First-principles data

PbGeSi14 (P-42m), In substituting for Si (site 5 of 5), 1 in 28
functional: PBE
remark: doubtful
net spin magnetization integrated over the cell: 0.233 Bohr magnetons
largest atomic spin magnetic moment: 0.015 Bohr magnetons

Ta2O5 (Pmmn), N substituting for O (site 3 of 3), 10% N
functional: rSCAN
remark: doubtful
net spin magnetization integrated over the cell: 1 Bohr magnetons
largest atomic spin magnetic moment: 0.546 Bohr magnetons

KO4I (I41/a), S substituting for I, 1 in 4
functional: LDA
net spin magnetization integrated over the cell: 1 Bohr magnetons
largest atomic spin magnetic moment: 0.210 Bohr magnetons

arsenopyrite FeAsS, neutral Fe-on-S antisite (Fe$_{S}$), 36 atoms per supercell
functional: r2SCAN
remark: doubtful
net spin magnetization integrated over the cell: 4 Bohr magnetons

Al$_3$PAs$_2$ (P3m1), neutral P vacancy (V$_{P}$), 24-atom supercell under +1.2% (0001) biaxial strain ({111} of the parent cubic lattice)
functional: PBE+D3
remark: doubtful: the moment doesn't fit the electron count, so bands are partly filled on this k-mesh
net spin magnetization integrated over the cell: 0.777 Bohr magnetons
largest atomic spin magnetic moment: 0.152 Bohr magnetons

Mo2Se3Te (P3m1), Bi substituting for Se (site 3 of 3), under -1.5% of biaxial strain in the (0001) plane, 1 in 12
functional: LDA
remark: doubtful
net spin magnetization integrated over the cell: 0.282 Bohr magnetons
largest atomic spin magnetic moment: 0.048 Bohr magnetons

tetragonal SrMoO$_4$, neutral Sr vacancy (V$_{Sr}$), 24 atoms per supercell
functional: PBE
net spin magnetization integrated over the cell: 2 Bohr magnetons
largest atomic spin magnetic moment: 0.357 Bohr magnetons

BiGaO$_3$ (R3c), N-for-O substitution (N$_{O}$), N doping level: 16.7%
functional: WC
net spin magnetization integrated over the cell: 0.997 Bohr magnetons
largest atomic spin magnetic moment: 0.452 Bohr magnetons

ordered In$_{0.75}$Ga$_{0.25}$P$_{0.75}$Sb$_{0.25}$ (Pm), neutral P vacancy (V$_{P}$) (next to 4 In), 32 atoms per supercell
functional: PBEsol
remark: doubtful
net spin magnetization integrated over the cell: 0.302 Bohr magnetons
largest atomic spin magnetic moment: 0.029 Bohr magnetons

ZnTe (I-4m2), Cl substituting for Te, under +1.2% of biaxial strain in the (001) plane, 25% Cl
functional: PBE0
remark: doubtful
net spin magnetization integrated over the cell: 0.033 Bohr magnetons
largest atomic spin magnetic moment: 0.004 Bohr magnetons

CeO$_2$ (I4$_1$/amd), neutral Ce vacancy (V$_{Ce}$), 30 atoms per supercell
functional: PBE0
remark: doubtful
net spin magnetization integrated over the cell: 4 Bohr magnetons

HfZrSi2O8 (I-4m2), B substituting for Si (site 2 of 2), 16.7% B
functional: LAK
net spin magnetization integrated over the cell: 1 Bohr magnetons
largest atomic spin magnetic moment: 0.202 Bohr magnetons

wurtzite AlN (P6$_3$mc), neutral N vacancy (V$_{N}$), 36 atoms per supercell
functional: PBEsol
remark: doubtful: the moment doesn't fit the electron count, so bands are partly filled on this k-mesh
net spin magnetization integrated over the cell: 0.675 Bohr magnetons
largest atomic spin magnetic moment: 0.032 Bohr magnetons

GaSe, As-for-Se substitution (As$_{Se}$) in a sheet, on 1 of 18 sublattice sites
functional: r2SCAN
net spin magnetization integrated over the cell: 1 Bohr magnetons
largest atomic spin magnetic moment: 0.243 Bohr magnetons

ordered Sn$_{0.5}$Ge$_{1.5}$SiN$_4$ (Pm), neutral N vacancy (V$_{N}$) (site 1 of 8), 28 atoms per supercell
functional: BLYP+D3
remark: doubtful
net spin magnetization integrated over the cell: 0.197 Bohr magnetons
largest atomic spin magnetic moment: 0.044 Bohr magnetons

β-InSe (P6$_3$/mmc), Pb-for-In substitution (Pb$_{In}$), Pb doping level: 6.25%
functional: PBE+D3
remark: doubtful: the moment doesn't fit the electron count, so bands are partly filled on this k-mesh
net spin magnetization integrated over the cell: 0.673 Bohr magnetons
largest atomic spin magnetic moment: 0.069 Bohr magnetons

HfSnO4 (F-43m), neutral Hf vacancy, 24-atom cell
functional: PBE
net spin magnetization integrated over the cell: 4.001 Bohr magnetons

ordered MoS$_{0.5}$Se$_{1.5}$ (P3m1), Sb-for-Se substitution (Sb$_{Se}$) (site 3 of 3), on 1 of 12 sublattice sites
functional: HSE06
remark: doubtful
net spin magnetization integrated over the cell: 0.499 Bohr magnetons
largest atomic spin magnetic moment: 0.078 Bohr magnetons

ThTi2O6 (C2/c), In substituting for Ti, 25% In
functional: PBEsol
net spin magnetization integrated over the cell: 1 Bohr magnetons
largest atomic spin magnetic moment: 0.183 Bohr magnetons

MnPd2Li (Fm-3m), Bi substituting for Li, 1 in 8
functional: r2SCAN
remark: doubtful
net spin magnetization integrated over the cell: 36.99 Bohr magnetons

rock-salt GaN, neutral N interstitial (N$_{i}$), 32 atoms per supercell
functional: LDA
remark: doubtful: the moment doesn't fit the electron count, so bands are partly filled on this k-mesh
net spin magnetization integrated over the cell: 0.556 Bohr magnetons
largest atomic spin magnetic moment: 0.130 Bohr magnetons

ordered Ge$_{0.5}$Si$_{2.5}$N$_4$ (Pm), neutral Si vacancy (V$_{Si}$) (site 4 of 5), 28 atoms per supercell
functional: PBEsol
remark: doubtful: the moment doesn't fit the electron count, so bands are partly filled on this k-mesh
net spin magnetization integrated over the cell: 3.666 Bohr magnetons
largest atomic spin magnetic moment: 0.350 Bohr magnetons

AgCoO$_2$ (P6$_3$/mmc), Zn-for-Co substitution (Zn$_{Co}$), Zn doping level: 8.33%
functional: PBE
remark: doubtful
net spin magnetization integrated over the cell: 1 Bohr magnetons
largest atomic spin magnetic moment: 0.322 Bohr magnetons

ZnO (P42/mnm), N substituting for O, under +3% of biaxial strain in the (001) plane, 1 in 16
functional: PBEsol
remark: doubtful
net spin magnetization integrated over the cell: 0.908 Bohr magnetons

Sr$_3$BPO$_3$ (P6$_3$/mmc), S-for-P substitution (S$_{P}$), S doping level: 12.5%
functional: r2SCAN+D3(BJ)-ATM
remark: doubtful
net spin magnetization integrated over the cell: 0.250 Bohr magnetons
largest atomic spin magnetic moment: 0.004 Bohr magnetons

ordered Ba$_{0.5}$Sr$_{0.5}$TiO$_3$ (P4mm), N-for-O substitution (N$_{O}$) (site 4 of 4), N doping level: 8.33%
functional: r2SCAN
net spin magnetization integrated over the cell: 1.001 Bohr magnetons
largest atomic spin magnetic moment: 0.510 Bohr magnetons

Al4SbPAs2 (Pm), neutral As interstitial, 32-atom cell
functional: PBEsol
remark: doubtful: the moment doesn't fit the electron count, so bands are partly filled on this k-mesh
net spin magnetization integrated over the cell: 0.863 Bohr magnetons
largest atomic spin magnetic moment: 0.115 Bohr magnetons

spinel Ni$_2$GeO$_4$, neutral Ni vacancy (V$_{Ni}$), 28 atoms per supercell
functional: r2SCAN+rVV10
net spin magnetization integrated over the cell: 12 Bohr magnetons
largest atomic spin magnetic moment: 1.612 Bohr magnetons

rock-salt SrTe (Fm-3m), Sb-for-Te substitution (Sb$_{Te}$), on 1 of 16 sublattice sites
functional: LDA
remark: doubtful
net spin magnetization integrated over the cell: 0.222 Bohr magnetons
largest atomic spin magnetic moment: 0.123 Bohr magnetons

K$_6$BiSbS$_8$ (Cm), Sr-for-K substitution (Sr$_{K}$) (site 1 of 4), Sr doping level: 8.33%
functional: PBE
remark: doubtful: the moment doesn't fit the electron count, so bands are partly filled on this k-mesh
net spin magnetization integrated over the cell: 0.543 Bohr magnetons
largest atomic spin magnetic moment: 0.080 Bohr magnetons

SnPtS2Se2 (P3m1), V substituting for Sn, 1 in 4
functional: PBE
remark: doubtful: the moment doesn't fit the electron count, so bands are partly filled on this k-mesh
net spin magnetization integrated over the cell: 0.664 Bohr magnetons
largest atomic spin magnetic moment: 0.888 Bohr magnetons

InGa$_5$As$_6$ (Cm), Fe-for-Ga substitution (Fe$_{Ga}$) (site 4 of 5), Fe doping level: 20%
functional: LDA
net spin magnetization integrated over the cell: 3.064 Bohr magnetons
largest atomic spin magnetic moment: 2.491 Bohr magnetons